With HSE06 on r2SCAN+rVV10 geometries, we obtain for perovskite-type BaTiO3 containing 4 K on Ba sites and 4 Ta on Ti sites per 8 formula units (SQS (one configuration), zero-stress relaxation, space group Cc) (remark: not checked against measurements) a calculated band gap of 3.5 eV.
With DFT-HSE06, we obtain for the complex formed by a H interstitial defect and a H interstitial defect in cubic yttrium sesquioxide (charge +1, spin 1/2, about C1 symmetry, nucleus: O with 4 Y at 2.21 to 2.33 Å, 2.55 Å from the atom with the most spin) (remark: this charge is never the stable one) a p-orbital spin population in the atom's PAW sphere of 0.044 electrons.
Calculations on an adatom of H on free-standing monolayer BiOCl with r2SCAN+rVV10 (remark: the same atoms are lower as another defect; not checked against measurements) yield a neutral-state formation energy with gaseous H2 as the reference phase of 2.20 eV.
Calculations on a vacancy of Si next to interstitial Li in diamond cubic Si (space group Fd-3m) (charge +1, spin 1, about C3v symmetry, nucleus: Si with 3 Si at 2.35 to 2.36 Å, 3.93 Å from the atom with the most spin) with r2SCAN on HSE06 geometries (remark: rough, as it's sensitive to the k-mesh; the isotropic part lacks core polarization) yield an isotropic HFCC of ²⁹Si of 5.29 MHz and a ²⁹Si anisotropic HFCC A_aniso (A∥ = A_iso + 2A_aniso) of 6.40 MHz.
Calculations on the reaction O-SiHMe(OEt)* + O3 → O-SiH(OEt)(OOOMe)* (oxidant's insertion; following O-H* + SiHMe(OEt)2 → O-SiHMe(OEt)* + EtOH; the grafted Si is bonded to one O of the surface) on α-cristobalite SiO2(101) with 4.9 single silanols per nm² (1.63 nm² cell) with r2SCAN+rVV10 yield a transition-state Bader charge of the reacting Si atom of 3.09 e and a transition-state Bader charge of the reacting C atom of -0.35 e.
Calculations on Zn interstitial in a-Ni55W45 (largest interstitial voids as initial sites, relaxed, arithmetic mean over sites) with DFT-r2SCAN (remark: this method missed its lab check; a learned potential made the glass; other atoms move most in some hops; single hops understate the barrier to diffusion) yield a minimum migration energy for one hop of 2.07 eV.
Calculations on the complex formed by a F-for-O substitution and a Nb-for-Hf substitution in monoclinic hafnium(IV) oxide (space group P21/c) (most favourable atomic arrangement for each defect charge) with DFT-HSE06 (remark: the pair may not be bound; not checked against measurements) yield a change in defect formation energy at -1.5% volumetric strain under hydrostatic deformation, charge state +2, Fermi level at the VBM of -69 meV, a change in defect formation energy at +1.5% volumetric strain under hydrostatic deformation, charge state +2, Fermi level at the VBM of 30 meV, a change in defect formation energy at -2% biaxial strain in the (001) plane for charge state +2, with the Fermi level at the VBM of -330 meV, a change in defect formation energy at +2% biaxial strain in the (001) plane for charge state +2, with the Fermi level at the VBM of 167 meV, a strain-induced shift in formation energy for charge state q = +2 with E_F at the valence band maximum, uniaxial stress along [100], ε = -1% of -93 meV and a strain-induced shift in formation energy for charge state q = +2 with E_F at the valence band maximum, uniaxial stress along [100], ε = +1% of 86 meV.
Calculations on the elementary step *Hf(NH)Br4 → *Hf(HBr)NBr3 on the Hf/N-terminated (100) surface of HfN with harmonic transition-state theory on rev-vdW-DF2 (remark: this method missed its lab check on barriers; no saddle was found on the path) yield a 200 °C forward rate constant, log10(k/s⁻¹) of -9.1, a 300 °C forward rate constant, log10(k/s⁻¹) of -5.0 and a 400 °C forward rate constant, log10(k/s⁻¹) of -2.1.
Calculations on Rh_i migration in trimolybdenum silicide (space group Pm-3n) with DFT-r2SCAN yield a Bader charge on Rh at the saddle point of -1.39 e, a magnetic moment of Rh at the transition state of 0 μ_B, a defect relaxation volume in the saddle-point configuration of 24.8 Å³, a nearest rhodium-silicon distance at the transition state of 2.07 angstrom and a nearest rhodium-molybdenum distance at the transition state of 2.27 angstrom.
With binary-encounter-Bethe (BEB) theory on G0W0 levels//ωB97X-D3(BJ), we obtain for gaseous C2H3 (name: vinyl radical) (remark: not checked against measurements) a total electron ionization cross section at 70 eV of 5.19 Å², a total electron ionization cross section at 100 eV of 5.02 Å², a total electron ionization cross section at 200 eV of 3.93 Å², a total electron ionization cross section at 500 eV of 2.28 Å² and a total electron ionization cross section at 1000 eV of 1.38 Å².
With DFT-HSE06, we obtain for B on Si's site next to a vacancy of N in beta-Si3N4 (space group P63/m) (on the N site with 3 Si neighbours at a mean 1.73 Å, net spin 1 μB at charge +1 and 0 μB at charge 0) (remark: one charge is never the lowest (negative U); such values missed their lab check) an effective phonon energy ħΩ in charge state +1, along the +1/0 configuration coordinate of 34 meV, an E_rel (q = 0, from the q = +1 geometry) of 1.71 eV, a S_HR in charge state 0, from the geometry of charge state +1 of 34, an effective phonon energy ħΩ in charge state 0, along the +1/0 configuration coordinate of 47 meV and a luminescence band width at 0 K for capture of an electron by the defect with charge +1 of 0.67 eV.
Calculations on the reaction Al(hfac)* + 2 F* → Al vacancy + AlF2(hfac)(g) at a top Al atom (originally bonded to 6 F) on α-AlF3(01-12), six-coordinated site (lateral cell area of 1.92 nm²) with r2SCAN+rVV10 (remark: not checked against measurements) yield a ΔE_des of the etch product of 6.05 eV.
Calculations on a surface Zr atom (bonded to 6 O, and to Cl of the adsorbate; 0.8 Å below the adsorbate-free surface's top heavy atom; one of 3 alike) beside the adsorbed product of the step SiCl3* → SiCl2* + Cl* (earlier: Si2Cl6 dissociates at its bond to SiCl3; SiCl3 = trichlorosilyl) on pristine (-111) facet of m-ZrO2 (surface coverage 0.75 nm⁻²) with r2SCAN+rVV10 (remark: the product may have lower forms) yield a shortest Zr-O bond distance of 1.96 angstrom, a maximum Zr–O bond length of 2.36 angstrom and a bond length between surface Zr and adsorbate Cl of 3.11 angstrom.
Calculations on Na/Sc co-doped rocksalt ZnO with 25% Na and 25% Sc on the cation sites (cell and ions relaxed to zero stress, single Zn24Na12Sc12O48 SQS cell) with DFT (LDA) (remark: not checked against measurements) yield an a lattice parameter of 4.324 angstrom.
With r2SCAN+rVV10, we obtain for the reaction Ge-Ge + NH3 → Ge-NH2 + H-Ge of one molecule with one Ge-Ge bond in a-GeSe (at the first-order saddle point, one 2.47 Å Ge–Ge bond taken as typical, attacked Ge bonded to 2 Se and 2 Ge, leaving Ge to 2 Se and 2 Ge angled at 91°, 102°, 151° from the bond) (remark: a learned potential made the glass) an attacked-Ge Bader charge of 0.93 e, a net atomic charge of the leaving Ge from Bader analysis of 0.65 e, a Bader charge of the nitrogen from the molecule of -1.30 e and a net Bader charge on the transferring H of 0.03 e.
With transition-state theory on RPBE with PBEsol's prefactor, we obtain for a single Sb adatom at a close-packed step of Rh(100) (remark: the same calculation in r2SCAN+rVV10 missed its lab check on barriers) a hop frequency per pathway along the bottom of the step at 25 °C of 1300 s⁻¹, a hop frequency per pathway along the bottom of the step at 100 °C of 100000 s⁻¹, a hop frequency per pathway along the bottom of the step at 250 °C of 1.4e+07 s⁻¹ and a hop frequency per pathway along the bottom of the step at 400 °C of 2.2e+08 s⁻¹.
Calculations on H3PO4-induced splitting of GaCl2(H2O)-PH2 (GaP model cluster) at its Ga–P bond under aqueous conditions (3 additional explicit H₂O, etchant at 1 mol L⁻¹, path starting with binding of the new group at the metal center) with LC-ωPBE-D3(BJ)/SMD//B3LYP-D4 (remark: this method missed its lab check; in ωB97M-V/SMD it lies below a neighboring minimum, so is no barrier from that side; includes the metal's uptake of water; the metal may hold too few waters) yield a ΔG(TS3, Ga–P cleavage) vs. separated reactants at 25 °C of -11.8 kJ/mol.
With r2SCAN+rVV10, we obtain for a 16-formula-unit rock-salt MgO cell with 2 Y on the Mg sublattice and 1 empty Mg site (lowest-energy configuration found, zero stress, space group C2, pseudocubic axes with a ≤ b ≤ c) (remark: not checked against measurements; includes local shifts around the defects) a site-averaged Mg polar displacement δ_a of 0.000 angstrom, an average polar displacement of Mg along b of 0.008 angstrom, a mean Mg polar displacement ⟨u_c⟩ of 0.008 angstrom and an ionic dipole moment per unit volume from formal charges of 0.5 μC/cm².
With r2SCAN+rVV10, we obtain for the reaction Si-Si + HBr → Si-Br + H-Si of one molecule with one Si-Si bond in SiOₓ glass (x = 1.75, simulated as Si40O70) (at one 2.3 Å bond picked for a low product, with the attacked Si bonded to 3 O and 1 Si, and the leaving Si to 3 O and 1 Si at angles of 110°, 110° and 111° to the bond, in the product) (remark: the glass is a bond-switching model) an attacked-Si Bader charge of 3.16 e, a net atomic charge of the leaving Si from Bader analysis of 3.13 e, a Bader charge of the bromine from the molecule of -0.68 e and a net Bader charge on the transferring H of -0.67 e.
Calculations on the gas-phase dissociative ionization e⁻ + YCl2(NHtBu) → YCl2 + NHtBu⁺ (rearranged) + 2 e⁻ with CCSD(T)//ωB97X-D3(BJ) (remark: not checked against measurements) yield a thermodynamic threshold (T = 0 K) of 9.23 eV.
Calculations on Be on C's site in C (space group Fd-3m) (charge +1, spin 3/2, about Td symmetry) with PBEsol on HSE06 geometries yield a total spin-up minus spin-down population of the Be atoms of 0.26 electrons and a total spin-up minus spin-down population of the C atoms of 2.74 electrons.
With PBE0-D3(BJ)/SMD//B3LYP-D4, we obtain for the H2O2/HF(aq) oxidation of SiH3-H (Si-H bond) (stepwise oxidation, alternative to the lowest path found, 3 added explicit waters, 1 M preassembled etchant) (remark: this method missed its lab check) an effective activation Gibbs energy at 25 °C (maximum rise above the lowest preceding minimum, reactants included) of 127.5 kJ/mol.
With RPBE, we obtain for regular Si-O bonding site near the all-amorphous interface of HfO2 on SiO2 (1.3 Å into the amorphous SiO2 from interface 1, total charge 0, reaction: among the atoms of Si-O + NH3, a step that breaks Hf-O, Hf-O, Si-O, Si-N and N-H and forms Si-N and O-H) (remark: one path at one site in one model; a more direct path may be much lower; may include a change elsewhere in the stack; not checked against measurements) an E_TS − E(site⁰) − E(NH3, gas) of 2.44 eV.
With r2SCAN+rVV10, we obtain for the Pt monomer at an A step (square microfacet) on Au(111) (remark: this method missed its lab check on metal adatoms) an adatom adsorption energy at the lower step edge, referenced to the isolated atom (negative if bound) of -5.162 eV.